Simulation summary

According to r2SCAN meta-GGA, Cr_Mn in Ge2 Mn1 V1 Zr2 [P-4m2] (1 out of 4) (remark: doubtful) has an a of 3.772 Å, a c lattice constant of 7.219 Å, an average distance from the dopant site to its 8 nearest neighbors of 2.617 Å and a ΔV/V (per-atom volumes) of 0.044 %.

According to DFT (PBEsol), SrS2O6 [R3] has a calculated direct band gap of 5.870 eV.

According to HSE06 hybrid DFT, the (010) facet of Mo5 Nb1 [C2/m] (slab thickness = 4.5 Å) has a N(E) within ~0.2 eV of E_F of 0.890 states/eV per atom.

According to r²SCAN+SOC, the (110) facet of Ca1 La2 Zn1 [P4mm] (slab thickness = 5.2 Å) has a N(E) within ~0.2 eV of E_F of 1.171 states/eV per atom.